Q: What does SevenNet-l3i5 (machine-learned potential) give for inverse spinel magnesium gallate [#74]?
A: The formation energy is -2.14 eV/atom.

Q: What does MACE-MPA-0 (machine-learned potential) give for AuScO2 [P4mm] (remark: doubtful: it includes the strain energy of another functional's geometry)?
A: The formation energy is -1.55 eV/atom.